DFT-HSE06 run on Cs2LiCeF6 [Fm-3m] finished: magnitude of the largest Ce magnetic moment within atomic spheres = 0.93 μB